When Cs2LiCmAt6 (Fm-3m) is calculated with r²SCAN+rVV10, the ΔE$_f$ is -1.38 eV per atom.
When Sr2NiZn3Ge4 (P-4m2) is calculated with r2SCAN meta-GGA, the ΔE$_f$ is -0.40 eV per atom.
When Cs$_2$AgBiBr$_6$ (Fm$\bar{3}$m) is calculated with r²SCAN+rVV10, the ΔE$_f$ is -1.30 eV per atom.
When TlTiSbO6 (P312) is calculated with r2SCAN meta-GGA, the ΔE$_f$ is -1.91 eV per atom.
We ran r2SCAN meta-GGA on ScZn$_{17}$Al (R3m) and found that its ΔE$_f$ is -0.07 eV per atom.
We ran r2SCAN meta-GGA on CaY$_5$In$_6$ (Immm) and found that its ΔE$_f$ is -0.60 eV per atom.
When Rb$_5$AgP$_2$ (P6$_3$/mmc) is calculated with r²SCAN+rVV10, the ΔE$_f$ is -0.36 eV per atom.
We ran r2SCAN meta-GGA on Sr$_4$Hf$_3$ZrO$_{12}$ (P$\bar{1}$) and found that its ΔE$_f$ is -3.64 eV per atom.
When π-GdBO$_3$ (C2/c) is calculated with r2SCAN meta-GGA, the ΔE$_f$ is -3.31 eV per atom.
When Re$_3$Fe$_2$ (P4$_1$32) is calculated with r2SCAN meta-GGA, the ΔE$_f$ is 0.10 eV per atom.
We ran r2SCAN meta-GGA on SrFeAuP (P4/nmm) and found that its ΔE$_f$ is -0.73 eV per atom.
When FeRu$_2$Ir (Pnma) is calculated with r2SCAN meta-GGA, the ΔE$_f$ is 0.02 eV per atom.